Calculated properties

- gaseous HfCl3(OtBu), name: (tert-butoxo)trichlorohafnium: B2GP-PLYP-D3(BJ)//ωB97X-D3(BJ) (remark: not checked against measurements) vertical IE 10.95 eV, adiabatic ionization potential 9.97 eV, AEA 0.51 eV, vertical detachment energy (VDE) of the anion 1.91 eV
- gaseous IrBr(CO)2, name: bromodicarbonyliridium: r2SCAN-D4//ωB97X-D3(BJ) (remark: not checked against measurements) vertical IE 9.41 eV, adiabatic ionization potential 9.26 eV, vertical electron affinity 1.68 eV, AEA 2.21 eV, vertical detachment energy (VDE) of the anion 2.66 eV
- gaseous BMe(NH3), name: ammine(methyl)boron: ωB97M-V//ωB97X-D3(BJ) (remark: not checked against measurements) vertical IE 6.34 eV, adiabatic ionization potential 5.89 eV
- gaseous SiMe(OSiH3), name: methyl(siloxo)silicon: ωB97M-V//ωB97X-D3(BJ) (remark: not checked against measurements) vertical IE 8.44 eV, adiabatic ionization potential 7.92 eV, vertical electron affinity 0.03 eV, AEA 0.26 eV, vertical detachment energy (VDE) of the anion 0.52 eV